Simulation summary

At the RPA+rSE@PBEsol//r2SCAN+rVV10 level, acetylacetone (enol) adsorbed on amorphous Si3N4 with 4.3 NH2 and 4.3 NH per nm² (molecular adsorbate, areal density 0.86 nm⁻²) (remark: not checked against measurements; one small patch, and a learned potential made the glass; the surface is metastable, as it has a lower form) shows an adsorption energy (negative if bound) of -0.66 eV.

At the ωB97M-V//ωB97X-D3(BJ) level, gaseous WSCl (name: chlorosulfidotungsten) (remark: not checked against measurements) shows a vertical ionization energy of 8.97 eV, an adiabatic ionization energy of 8.29 eV and a vertical electron affinity of 2.12 eV.

At the r2SCAN-D4//ωB97X-D3(BJ) level, the gas-phase dissociation Mo(O)EtCl → Mo(O)Et + Cl (remark: not checked against measurements; a ground state's spin is unsure) shows a bond dissociation energy at 0 K of 4.56 eV.

At the PBEsol ΔSCF on r2SCAN+rVV10 geometries level, a Cl atom (bonded to Si; accepting an H bond from O; one of 3 alike) of intact adsorbed SiCl4 on OH-terminated amorphous InGaZnO4 (6.9 OH nm⁻²) (θ = 0.86 nm⁻²) (remark: not checked against measurements; one small patch, and a learned potential made the glass; the surface is metastable, as it has a lower form; at best metastable, as a reacted form is lower) shows a core-level Cl 2p3/2 binding-energy shift (relative to Cl bonded to Si in gaseous SiCl4) of -3.01 eV.

According to HSE06 ΔSCF on r2SCAN+rVV10 geometries, a surface Al atom (bonded to F and 3 O, and to N of the adsorbate; 1.5 Å below the adsorbate-free surface's top heavy atom) beside intact adsorbed SiH3(NiPr2) on non-crystalline Al2O3 carrying 7.2 fluorine atoms per nm² of surface (θ = 0.90 nm⁻²) (remark: its lab check passed, but had no case like this; one small patch, and a learned potential made the glass; the surface is metastable, as it has a lower form; a bond of the surface opens) has a core-level Al 2p3/2 binding-energy shift (relative to the substrate's own line) of 0.72 eV.

At the rev-vdW-DF2 level, adsorbed CH3NH on Si-terminated tetragonal MoSi2(112) shows a net Bader charge on the adsorbate of -0.73 e, a work function change on adsorption (one adsorbate per 1.24 nm²) of -0.36 eV and a highest harmonic wavenumber of the adsorbate of 3461 cm-1.

At the r2SCAN+rVV10 level, a Mo atom (in C8H18MoN2; bonded to 2 N, and to 2 O of the surface) of the adsorbed product of the step O-H* + O-Mo(NtBu)2(NMe2)* → (O)2Mo(NtBu)2* + HNMe2 (earlier: Mo(NtBu)2(NMe2)2 binds at O-H and loses NMe2 as HNMe2) on amorphous SiO2 with 4.1 OH per nm² (coverage 0.69 per nm²) (remark: one small patch, and a learned potential made the glass; the surface is metastable, as it has a lower form; the product may have lower forms) shows a shortest bond length Mo-N of 1.72 Å, a longest bond length Mo-N of 1.74 Å, a shortest bond length Mo-O (to the surface) of 1.97 Å, a longest bond length Mo-O (to the surface) of 1.98 Å and a height above the adsorbate-free surface's top heavy atom of 0.0 Å.

At the scalar-relativistic CCSD(T) level, a two-atom system of uncharged B and I in free space (lowest electronic state found, head-on collision, vs. center-of-mass energy) (remark: not checked against measurements) shows a distance of closest approach (at 1 eV) of 1.577 Å, a distance of closest approach (at 3 eV) of 1.511 Å, a distance of closest approach (at 10 eV) of 1.363 Å, a distance of closest approach (at 30 eV) of 1.158 Å, a distance of closest approach (at 100 eV) of 0.874 Å and a distance of closest approach (at 300 eV) of 0.631 Å.